Computed values

1. tetragonal MgO4Sb2 in P4_2/mbc, absolute temperature 600 K: DFT-r2SCAN κ_lat (a axis) 1.9 W/(m K), lattice contribution to the b-axis thermal conductivity 1.9 W/(m K), κ_lat (c axis) 2.8 W/(m K)
2. orthorhombic zirconium selenide (Zr2Se) in Pnnm, absolute temperature 600 K: DFT-r2SCAN (remark: metallic, and in good metals electrons carry most of the heat; the lattice part leaves out scattering by electrons, so may be too high) κ_lat (a axis) 2.3 W/(m K), lattice contribution to the b-axis thermal conductivity 2.2 W/(m K), κ_lat (c axis) 4.6 W/(m K)
3. rhombohedral scandium chromium vanadium oxide (Sc2CrVO6) in R3, absolute temperature 300 K: r2SCAN+U κ_lat (a axis) 15 W/(m K), lattice contribution to the b-axis thermal conductivity 15 W/(m K), κ_lat (c axis) 13 W/(m K)
4. monoclinic Na2OS2Ti in P2_1/c, absolute temperature 300 K: DFT-r2SCAN κ_lat 2.2 W/(m K), isotopically pure lattice thermal conductivity 2.2 W/(m K), phonon thermal conductivity for a grain size of 100 nm 1.7 W/(m K), lattice thermal diffusivity αL 1.2 mm²/s, CV/V 1.76 MJ/(m³ K), heat-capacity-weighted mean anharmonic linewidth relative to frequency (%) 3.2
5. orthorhombic PtSn4 intermetallic in Ccce, absolute temperature 300 K: DFT-r2SCAN (remark: metallic, and in good metals electrons carry most of the heat; the lattice part leaves out scattering by electrons, so may be too high) κ_lat 2.7 W/(m K), isotopically pure lattice thermal conductivity 2.7 W/(m K), phonon thermal conductivity for a grain size of 100 nm 1.7 W/(m K), lattice thermal diffusivity αL 1.6 mm²/s, CV/V 1.69 MJ/(m³ K), heat-capacity-weighted mean anharmonic linewidth relative to frequency (%) 1.8
6. trigonal strontium zinc nitride (SrZn2N2) in P-3m1, absolute temperature 300 K: DFT-r2SCAN κ_lat (a axis) 8.4 W/(m K), lattice contribution to the b-axis thermal conductivity 8.4 W/(m K), κ_lat (c axis) 8.9 W/(m K)
7. tetragonal manganese gallium niobium oxide (MnGaNbO6) in P4_2nm, absolute temperature 300 K: r2SCAN+U κ_lat (a axis) 8.7 W/(m K), lattice contribution to the b-axis thermal conductivity 8.7 W/(m K), κ_lat (c axis) 9.0 W/(m K)
8. Ca2SnVO6 in P21/c, at 600 K: r2SCAN+U κ_lat 3.4 W/(m K), isotopically pure lattice thermal conductivity 3.4 W/(m K), phonon thermal conductivity for a grain size of 100 nm 2.9 W/(m K), lattice thermal diffusivity αL 1.0 mm²/s, CV/V 3.34 MJ/(m³ K), heat-capacity-weighted mean anharmonic linewidth relative to frequency (%) 4.6
9. rhombohedral Al2CaO7Sb2 in R32, absolute temperature 300 K: DFT-r2SCAN κ_lat (a axis) 5.6 W/(m K), lattice contribution to the b-axis thermal conductivity 5.6 W/(m K), κ_lat (c axis) 4.0 W/(m K)
10. hexagonal LiBaBi intermetallic in P6_3/mmc, absolute temperature 300 K: r2SCAN+rVV10 κ_lat (a axis) 3.4 W/(m K), lattice contribution to the b-axis thermal conductivity 3.4 W/(m K), κ_lat (c axis) 2.7 W/(m K)
11. Cu2HgSnSe2S2 in C2, at 300 K: DFT-r2SCAN κ_lat (a axis) 1.6 W/(m K), lattice contribution to the b-axis thermal conductivity 1.6 W/(m K), κ_lat (c axis) 1.9 W/(m K)
12. MgZnTi2O6 in R3, at 300 K: DFT-r2SCAN κ_lat 6.4 W/(m K), isotopically pure lattice thermal conductivity 6.5 W/(m K), phonon thermal conductivity for a grain size of 100 nm 4.1 W/(m K), lattice thermal diffusivity αL 2.1 mm²/s, CV/V 3.02 MJ/(m³ K), heat-capacity-weighted mean anharmonic linewidth relative to frequency (%) 2.6